Calculated properties

We ran a mean-field microkinetic model on r²SCAN+rVV10//rev-vdW-DF2 (worse than guessing on published processes) on thermal ALD of TiSi2 on Si-terminated C49-TiSi2(021) (axes a < c < b) from Ti(N(CH3)2)2Cl2, then SiH2I2 (doses: 10 Pa for 2 s then 100 Pa for 10 s, with 5 s purges) (remark: this model missed its lab check; growth from the precursor alone may be false; the model has no sink for the precursor's carbon, so any that stays limits growth; some by-products' volatility is assumed; no growth of TiSi2, with solid TiN favoured; that may be false, as this functional puts deposition too far uphill) and found that its net GPC (Si, 100 °C) is 0.0090 atoms/nm² and its net GPC (Ti, 100 °C) is 0.00 atoms/nm².